Computed values

transition-state theory on CCSD(T)//PBE0-D3(BJ) predicts that the gas-phase reaction PMe3 + NH3 → PMe2(NH2) + CH4 (remark: not checked against measurements; the barrier from the reactants' complex may be much higher) has a log10 of the effective first-order rate constant in s⁻¹ for 100 Pa of coreactant at 200 °C of -29.0, a log10 of the effective first-order rate constant in s⁻¹ for 100 Pa of coreactant at 300 °C of -23.3 and a log10 of the effective first-order rate constant in s⁻¹ for 100 Pa of coreactant at 400 °C of -19.3.
LAK on r²SCAN geometries predicts that an O atom (neighbours Zn at 1.99 Å (which has 4 O), Zn at 2.06 Å (4 O), In at 2.10 Å (5 O), In at 2.12 Å (4 O); 2.98 Å from the defect) at an O vacancy holding one H (charge 0; as H on metal; the missing O was bonded to 1 In and 3 Zn; nearest metals Zn at 1.7 Å, In at 1.9 Å, Zn at 2.1 Å, Zn at 2.6 Å and Zn at 3.5 Å) in amorphous indium gallium zinc oxide with an atomic ratio of In:Ga:Zn = 1:1:2 (remark: a learned potential made the glass; it may ionize in a larger cell; this form is never the stable one in HSE06) has a local s spin magnetization inside the PAW sphere of 0.006 electrons and a p-projected spin density integrated over the atomic PAW sphere of 0.045 electrons.
transition-state theory on HSE06-D3(BJ)//r²SCAN+rVV10 predicts that the reaction Ge2H6(g) → GeH3* + GeH3* (dissociative adsorption; GeH3 goes to the Ga atom and GeH3 to the Si atom) at the two atoms of one dimer (bare Si and bare Ga) on otherwise H-terminated Si(001)-(2×1) (2.36 nm² surface cell) (remark: r2SCAN+rVV10 missed its lab check on barriers) has a log10(k/s⁻¹) from the adsorbed state at 800 °C of 9.7 and a log10(k/s⁻¹) from the adsorbed state at 1000 °C of 10.3.
r2SCAN meta-GGA gives an O vacancy near the interface of amorphous Al2O3 on amorphous InGaZn4O7 (6.4 Å into the amorphous InGaZn4O7 from interface 1) (remark: one site in one model; shallow levels aren't counted; a lower structure may be missing) a stable charge state at the VBM of amorphous InGaZn$_{4}$O$_{7}$ of 2 e and a most stable charge state when E$_{F}$ lies at the CBM of a-InGaZn$_{4}$O$_{7}$ of 0.00 e.
r2SCAN meta-GGA gives an O atom (bonded to 2 Ga and 1 Zn; 3.63 Å from the defect) at interstitial H (charge -1; as H on metal; nearest metals Zn at 1.7 Å, Ga at 1.7 Å, Zn at 2.3 Å, Zn at 2.7 Å and Ga at 3.1 Å) in amorphous indium gallium zinc oxide with an atomic ratio of In:Ga:Zn = 4:1:1 (remark: not checked against measurements; a learned potential made the glass; usually not the lowest form at this charge; without the cell's charged background, about 0.2 eV higher per unit of positive charge; with the core hole its sign may differ) an O 1s XPS binding energy shift (initial-state approximation) referenced to the mean of all O sites in the defect-free film of 0.34 eV and an O 1s BE shift (initial state only, same atom, defective minus pristine) of 0.07 eV.
transition-state theory on rev-vdW-DF2//r²SCAN+rVV10 gives the reaction BuSH → C4H9S* + H* (by C-H scission; BuSH = butanethiol) on clean (10-10) surface of ruthenium (surface cell area 0.92 nm², p = 10 Pa) (remark: this method missed its lab check on sticking probabilities; its electronic state is in doubt; r2SCAN+rVV10's magnetism here may be an artefact; with estimated vibrations) a log10 of the forward rate constant from the adsorbed state (s⁻¹) at 250 °C of 7.5.
r2SCAN meta-GGA predicts that a vacancy on the Al sublattice in trigonal Al$_{3}$Pt$_{2}$ (No. 164) (remark: this method missed its lab check on diffusion in compounds) has an effective defect formation energy in the stoichiometric compound at 300 °C of 1.72 eV.
ωB97M-V//ωB97X-D3(BJ) gives the ionizing collision of an electron with a free SbH$_{2}$F molecule producing SbH$_{2}$ + F⁺ + 2e (remark: not checked against measurements) a thermodynamic energy threshold E$_{thr}$ at 0 K of 21.72 eV.